Computed values

Compound & Space group & System & Theory & Remark & Result & lab value \\
\hline
gaseous MnI(CO)⁻ & - & quartet, anion of: carbonyliodomanganese & ωB97X-D3(BJ) & - & r(Mn-I) 2.599 angstrom; r(Mn-C) 1.788 angstrom; angle subtended at Mn by C and I 180 ° & - \\
wurtzite ZnO & P63mc & vanadium (V, which isn't a vacancy) on Zn's site, charge +2, spin 1/2, about Cs symmetry, nucleus: O with 4 Zn at 1.95 to 1.99 Å, 3.79 Å from the atom with the most spin, mean of 2 alike & r²SCAN on HSE06 geometries & - & quadrupolar coupling constant χ of oxygen-17 0.33 MHz; spin density integrated over the atom's Voronoi cell 0.001 electrons & - \\
Br in place of one Mo atom 5.0 Å below the Si-terminated tetragonal MoSi2(112) surface & - & - & BEEF-vdW on rescaled rev-vdW-DF2 geometries & the same calculation in rev-vdW-DF2 missed its lab check on pure metals; metastable, as a structure with a displaced host atom lies lower & energy to replace one molybdenum atom with bromine, referred to gaseous HBr less half a molecule of H$_2$ and to solid molybdenum 7.65 eV & - \\
pair of neutral Sc and Cu atoms in vacuum & - & lowest electronic state found, relative to the separate atoms & scalar-relativistic r²SCAN & not checked against measurements & interatomic potential at 1.8 Å 0.217 eV; interatomic potential at 2 Å -1.141 eV; interatomic potential at 2.2 Å -1.830 eV & - \\
RhAl(110) slab with one Sb atom substituted at the Al site 4.3 Å below its Al/Rh-terminated surface & - & - & BEEF-vdW on rescaled rev-vdW-DF2 geometries & the same calculation in rev-vdW-DF2 missed its lab check on pure metals & substitution energy of Sb for Al (Sb referenced to gas-phase SbH$_3$ minus 3/2 H$_2$, Al to solid Al) 1.42 eV & - \\
the reaction Ni(CH2CCH2)* → Ni* + CH2CCH2* on Ni-terminated δ-Ni2Si(100) (axes b < a < c) & - & - & rev-vdW-DF2 & this method missed its lab check & transition-state energy relative to the adsorbed reactant 0.40 eV & - \\
amorphous ternary oxide containing indium and zinc in a mole ratio of 1 to 5 & - & Zn atom (neighbours O at 1.95, 1.98, 2.01 and 2.26 Å; nearest metal Zn at 2.83 Å; 2.08 Å from the defect) at an O vacancy (charge +1; the missing O was bonded to 2 In and 2 Zn; nearest metals In at 2.0 Å, Zn at 2.1 Å, In at 2.5 Å, Zn at 2.6 Å and Zn at 3.4 Å) & HSE06 on r²SCAN geometries & not checked against measurements; a learned potential made the glass; it may ionize in a larger cell; the isotropic part lacks core polarization; this form is never the stable one in HSE06 & ⁶⁷Zn isotropic hyperfine parameter A$_{iso}$ 15.5 MHz; ⁶⁷Zn hyperfine tensor eigenvalue closest to zero 14.1 MHz; zinc-67 principal hyperfine parameter A of intermediate magnitude 14.9 MHz; largest-magnitude ⁶⁷Zn A-tensor principal component 17.6 MHz & - \\
amorphous oxide with a metal composition of In:Ga:Zn = 1:1:2 & - & Ga atom (bonded to 4 O; 2.83 Å from the defect) at interstitial H (charge +1; as a hydroxyl; nearest metals Ga at 2.4 Å, Zn at 2.6 Å, Zn at 2.8 Å, Ga at 2.8 Å and In at 3.0 Å) & HSE06 on r²SCAN geometries & such values missed their lab check; a learned potential made the glass; the sign means little, as η is near 1 & C_Q(⁷¹Ga) 13.3 MHz & - \\
amorphous In-Zn oxide (In:Zn = 1:3) & - & Zn atom (bonded to 4 O; 2.48 Å from the defect) at interstitial H (charge -1; as H on metal; nearest metals Zn at 1.7 Å, Zn at 1.8 Å, Zn at 2.5 Å, Zn at 2.6 Å and Zn at 3.0 Å) & HSE06 on r²SCAN geometries & such values missed their lab check; a learned potential made the glass; usually not the lowest form at this charge; includes a lasting rearrangement of the glass & ⁶⁷Zn quadrupolar coupling constant C_Q 21.3 MHz & - \\
P substituting for Al at the Σ7 (321)[$\bar{1}$11] symmetric tilt grain boundary in CsCl-type NiAl & - & one solute atom per 0.92 nm² & PBEsol & not checked against measurements & Rice-Wang change in work of separation per solute atom, solute at its most stable site on either fracture surface (negative if embrittling) -0.59 eV & - \\
CH$_3$CH$_2$CH$_2$C* → CH$_2$CH$_2$CH$_2$C* + H* on Ir(211) & - & - & optB88-vdW//rev-vdW-DF2 & not checked against measurements & reaction energy for separately adsorbed reactants and products -0.53 eV & - \\
Rh(PH$_3$)⁻ formation from gaseous Rh(CO)(PH$_3$) by electron-induced dipolar dissociation with loss of CO⁺ & - & - & PBE0-D3(BJ)//ωB97X-D3(BJ) & not checked against measurements; a ground state's spin is unsure & E$_{th}$ (thermochemical, 0 K) 15.45 eV & - \\
gaseous B(vinyl)Cl2⁻ & - & doublet, anion of: dichloro(vinyl)borane & ωB97X-D3(BJ) & - & zero-point vibrational energy 1.266 eV; ω$_{min}$ (harmonic) 166 1/cm; ω$_{max}$ (harmonic) 3213 1/cm & - \\
hydrogenated amorphous silicon carbide (SiC:H) with 42% H (modelled as Si40C44H60) & - & reaction Si-H + H2 → Si-H + H2 of one molecule with one Si-H bond, at one 1.5 Å bond picked for a low product, with the attacked Si bonded to 1 H and 3 C, and the leaving H to 1 Si & r²SCAN+rVV10 & the glass is a bond-switching model & ΔZPE of the pre-reaction complex (vs. free molecule + bare glass) 0.06 eV & - \\
C54-titanium disilicide & - & substitutional vanadium on the Ti site & RPBE & not checked against measurements & lowest principal elastic dipole moment (positive sign: defect expands the lattice) -4.7 eV; median of the three elastic dipole tensor eigenvalues (positive when the crystal tends to expand) -4.0 eV; largest principal value of the elastic dipole tensor (positive for lattice expansion) -3.4 eV & - \\
coherent In$_{0.5}$Al$_{0.5}$As/In$_{0.5}$Ga$_{0.5}$As(001) heterostructure with no strain relaxation in In$_{0.5}$Al$_{0.5}$As & - & interface 2 & r2SCAN & the alloy is an ordered stand-in; the same calculation in HSE06 missed its lab check & valence band offset (VBM of In0.5Ga0.5As less that of In0.5Al0.5As) 0.22 eV & - \\
a-HfO$_2$ with a surface OH coverage of 6.7 per nm² & - & tetrakis(dimethylamido)hafnium adsorbed on a full inhibitor layer of hexamethyldisilazane (bound by SiMe3(NHSiMe3) + H* → SiC3H9* + SiC3H11N; 2.5 per nm²), less one molecule per cell,, 1.19 nm² cell & transition-state theory on r²SCAN+rVV10 & not checked against measurements; one patch of a glass that a learned potential made; with estimated vibrations & Arrhenius activation energy of molecular desorption at 250 °C 0.91 eV; log10 of the desorption prefactor of the molecularly adsorbed species in s⁻¹ at 250 °C 19.1; 150 °C rate constant for desorption as the intact molecule, as log10(k/s⁻¹) 8.2; 250 °C rate constant for desorption as the intact molecule, as log10(k/s⁻¹) 10.3; 350 °C rate constant for desorption as the intact molecule, as log10(k/s⁻¹) 11.7 & - \\
H at the Mo(110)/TaN(0001) coincidence interface with Ta-terminated WC-type TaN & - & one solute atom per 1.05 nm², matched at 15:14 surface cells, rotated by 0.4°, TaN strained by 1.4% and -0.7% & RPBE & the same calculation in r2SCAN missed its lab check; an idealized interface, with no sites tried inside the TaN & effect of solute on work of separation, per solute atom, Rice-Wang (positive = cohesion-enhancing, negative = embrittling), Mo-side fracture surface carrying the solute -0.57 eV & - \\
Mo$_3$B$_2$ & P4/mbm & - & r2SCAN & - & cell parameter a 6.011 angstrom; length of lattice vector c 3.144 angstrom & a = 6, c = 3.1 Å (tetragonal) \\
gas-phase dissociation SiMe(OH)3 → Si(OH)3 + CH3 & - & - & B2GP-PLYP-D3(BJ)//ωB97X-D3(BJ) & not checked against measurements & BDE at 0 K 4.05 eV & - \\
GeH4 adsorbed on bare bixbyite Y2O3(111) & - & coverage 0.52 per nm², intact & ωB97M-V//r²SCAN+rVV10 & not checked against measurements & energy of adsorption, negative when adsorption is favorable -0.47 eV & - \\
CH$_3$C(C)CHC(CH$_3$)CH$_2$O* + O* → CH$_3$C(C)CHC(CH$_3$)CHO* + OH* on Ru(10$\bar{1}$1) & - & - & RPBE//rev-vdW-DF2 & not checked against measurements & reaction energy for separately adsorbed reactants and products -0.10 eV & - \\
pair of neutral F and Mg atoms in vacuum & - & lowest electronic state found, relative to the separate atoms & scalar-relativistic ωB97M-V & not checked against measurements; the basis may hold a barely bound electron too tightly & interatomic potential at 0.125 Å 5767.7 eV & - \\
4-atom W cluster on a free-standing MoS$_2$ monolayer with 1/16 of the top-layer S atoms removed & - & lowest form found, unreacted with the surface & PBEsol & the same calculation in r2SCAN+rVV10 missed its lab check; rests on an intact structure that is metastable against reacting with the surface & energy per atom above the bulk-metal reference 2.93 eV; binding energy per atom relative to free atoms (positive = bound) 6.21 eV & - \\